Computed values

We ran PBE+D3 on AuHf (space group P4/nmm, no. 129) and found that its volume is 19.0 Å³/atom.